compound	case	functional	remark	result
amorphous multicomponent oxide with In, Ga and Zn cations in a mole ratio of 1:4:1	O atom (bonded to 1 In and 3 Ga; 2.48 Å from the defect) at an O vacancy holding one H (charge -1; as H on metal; the missing O was bonded to 1 In, 1 Ga and 2 Zn; nearest metals Zn at 1.9 Å, Zn at 2.0 Å, Ga at 2.2 Å, In at 2.2 Å and Ga at 3.4 Å)	r2SCAN	not checked against measurements; a learned potential made the glass; metals trap two of the electrons, and in HSE06 such forms are almost never as stable as charge +1; includes a lasting rearrangement of the glass; without the cell's charged background, about 0.2 eV higher per unit of positive charge; with the core hole its sign may differ	initial-state O 1s binding-energy shift (relative to its element's mean in the defect-free film) -0.22 eV; initial-state O 1s binding-energy shift (relative to the same atom without the defect) -0.15 eV
a-InZnO (In:Zn = 1:2)	O atom (neighbours Zn at 1.83 Å (which has 3 O), Zn at 2.07 Å (4 O), Zn at 2.08 Å (4 O), Zn at 2.09 Å (4 O); 2.38 Å from the defect) at an O vacancy (charge +2; the missing O was bonded to 1 In and 3 Zn; nearest metals Zn at 2.1 Å, Zn at 2.3 Å, In at 2.6 Å, Zn at 2.9 Å and Zn at 2.9 Å)	r2SCAN	not checked against measurements; a learned potential made the glass; without the cell's charged background, about 0.2 eV higher per unit of positive charge; with the core hole its sign may differ	initial-state O 1s binding-energy shift (relative to its element's mean in the defect-free film) 0.59 eV; initial-state O 1s binding-energy shift (relative to the same atom without the defect) 0.38 eV
amorphous In-Ga-Zn oxide (In:Ga:Zn = 1:2:1)	O atom (bonded to 1 In and 2 Ga; 3.23 Å from the defect) at an O vacancy (charge +2; the missing O was bonded to 1 In and 2 Ga; nearest metals Ga at 2.0 Å, In at 2.4 Å, Ga at 3.0 Å, Ga at 3.1 Å and Ga at 3.2 Å)	r2SCAN	not checked against measurements; a learned potential made the glass; without the cell's charged background, about 0.2 eV higher per unit of positive charge; with the core hole its sign may differ	initial-state O 1s binding-energy shift (relative to its element's mean in the defect-free film) 0.04 eV; initial-state O 1s binding-energy shift (relative to the same atom without the defect) 0.12 eV
amorphous InGaZnO4 of low density (5.53 g/cm³)	O atom (bonded to 1 In, 2 Ga and 1 Zn; 2.90 Å from the defect) at interstitial H (charge +1; as a hydroxyl; nearest metals Ga at 2.3 Å, Zn at 2.4 Å, Zn at 2.5 Å, Zn at 2.5 Å and Ga at 2.9 Å)	r2SCAN	not checked against measurements; a learned potential made the glass; without the cell's charged background, about 0.2 eV higher per unit of positive charge; with the core hole its sign may differ	initial-state O 1s binding-energy shift (relative to its element's mean in the defect-free film) 0.04 eV; initial-state O 1s binding-energy shift (relative to the same atom without the defect) -0.11 eV
amorphous multicomponent oxide with In, Ga and Zn cations in a mole ratio of 3:2:1	O atom (bonded to 2 In and 1 Ga; 3.81 Å from the defect) at interstitial H (charge +1; as a hydroxyl; nearest metals Ga at 2.4 Å, In at 2.6 Å, Ga at 2.7 Å, Ga at 3.1 Å and Ga at 3.2 Å)	r2SCAN	not checked against measurements; a learned potential made the glass; includes a lasting rearrangement of the glass; without the cell's charged background, about 0.2 eV higher per unit of positive charge; with the core hole its sign may differ	initial-state O 1s binding-energy shift (relative to its element's mean in the defect-free film) -0.06 eV; initial-state O 1s binding-energy shift (relative to the same atom without the defect) 0.14 eV
amorphous multicomponent oxide with In, Ga and Zn cations in a mole ratio of 4:1:1	O atom (of a hydroxyl; neighbours Zn at 2.12 Å (which has 5 O), In at 2.18 Å (5 O), In at 2.34 Å (6 O); H at 0.987 Å; 0.99 Å from the defect) at interstitial H (charge +1; as a hydroxyl; nearest metals In at 2.5 Å, Zn at 2.5 Å, In at 2.6 Å, In at 2.8 Å and In at 3.0 Å)	r2SCAN	not checked against measurements; a learned potential made the glass; without the cell's charged background, about 0.2 eV higher per unit of positive charge; with the core hole its sign may differ	initial-state O 1s binding-energy shift (relative to its element's mean in the defect-free film) 1.29 eV; initial-state O 1s binding-energy shift (relative to the same atom without the defect) 1.65 eV
amorphous In-Ga-Zn oxide (In:Ga:Zn = 3:1:1)	interstitial H (charge -1)	r2SCAN	not checked against measurements; a learned potential made the glass; without the cell's charged background, about 0.2 eV higher per unit of positive charge; with the core hole its sign may differ; some sites aren't minima in HSE06; some sites include a lasting rearrangement of the glass; most sites probably have a lower form	initial-state O 1s binding-energy shift (averaged over the O within 4 Å of the defect, relative to the same atoms without it, mean over 32 sites) -0.11 eV; initial-state O 1s binding-energy shift (averaged over the O within 4 Å of the defect, relative to the same atoms without it, lowest of 32 sites) -0.27 eV; initial-state O 1s binding-energy shift (averaged over the O within 4 Å of the defect, relative to the same atoms without it, highest of 32 sites) 0.01 eV
a-InZnO (In:Zn = 1:1)	O atom (bonded to 3 In and 1 Zn; 2.76 Å from the defect) at an O vacancy (charge +2; the missing O was bonded to 2 In and 2 Zn; nearest metals In at 2.2 Å, Zn at 2.3 Å, Zn at 2.5 Å, In at 2.7 Å and Zn at 2.9 Å)	r2SCAN	not checked against measurements; a learned potential made the glass; includes a lasting rearrangement of the glass; without the cell's charged background, about 0.2 eV higher per unit of positive charge; with the core hole its sign may differ	initial-state O 1s binding-energy shift (relative to its element's mean in the defect-free film) 0.28 eV; initial-state O 1s binding-energy shift (relative to the same atom without the defect) 0.16 eV
a-InZnO (In:Zn = 2:1)	O atom (bonded to 4 In; 3.67 Å from the defect) at interstitial H (charge -1; as a hydroxyl; nearest metals In at 2.4 Å, In at 2.7 Å, In at 2.7 Å, In at 3.3 Å and In at 3.4 Å)	r2SCAN	not checked against measurements; a learned potential made the glass; it may ionize in a larger cell; metals trap two of the electrons, and in HSE06 such forms are almost never as stable as charge +1; without the cell's charged background, about 0.2 eV higher per unit of positive charge; with the core hole its sign may differ	initial-state O 1s binding-energy shift (relative to its element's mean in the defect-free film) -0.13 eV; initial-state O 1s binding-energy shift (relative to the same atom without the defect) 0.07 eV
a-GaZnO (Ga:Zn = 5:1)	O atom (of a hydroxyl; neighbours Ga at 2.03 Å (which has 4 O), Ga at 2.10 Å (5 O), Zn at 2.36 Å (5 O); H at 0.981 Å; 0.98 Å from the defect) at interstitial H (charge +1; as a hydroxyl; nearest metals Ga at 2.4 Å, Ga at 2.4 Å, Ga at 2.5 Å, Ga at 2.9 Å and Zn at 3.1 Å)	r2SCAN	not checked against measurements; a learned potential made the glass; without the cell's charged background, about 0.2 eV higher per unit of positive charge; with the core hole its sign may differ	initial-state O 1s binding-energy shift (relative to its element's mean in the defect-free film) 0.94 eV; initial-state O 1s binding-energy shift (relative to the same atom without the defect) 1.34 eV
a-InGaO (In:Ga = 1:5)	O atom (bonded to 3 Ga; 3.09 Å from the defect) at an O vacancy holding one H (charge -1; as H on metal; the missing O was bonded to 4 Ga; nearest metals Ga at 1.4 Å, Ga at 1.8 Å, Ga at 2.3 Å, Ga at 2.5 Å and Ga at 3.3 Å)	r2SCAN	not checked against measurements; a learned potential made the glass; it may ionize in a larger cell; metals trap two of the electrons, and in HSE06 such forms are almost never as stable as charge +1; without the cell's charged background, about 0.2 eV higher per unit of positive charge; with the core hole its sign may differ	initial-state O 1s binding-energy shift (relative to its element's mean in the defect-free film) -0.47 eV; initial-state O 1s binding-energy shift (relative to the same atom without the defect) -0.34 eV
amorphous multicomponent oxide with In, Ga and Zn cations in a mole ratio of 2:1:3	O atom (bonded to 1 In, 2 Ga and 1 Zn; to 2 Ga and 1 Zn without the defect; 3.96 Å from the defect) at an O vacancy holding two H (charge +2; as one H on metal and a hydroxyl; the missing O was bonded to 3 In and 1 Zn; nearest metals In at 2.0 Å, Zn at 2.3 Å, In at 2.4 Å, In at 2.8 Å and Zn at 2.8 Å)	r2SCAN	not checked against measurements; a learned potential made the glass; without the cell's charged background, about 0.2 eV higher per unit of positive charge; with the core hole its sign may differ	initial-state O 1s binding-energy shift (relative to its element's mean in the defect-free film) 0.87 eV; initial-state O 1s binding-energy shift (relative to the same atom without the defect) 1.01 eV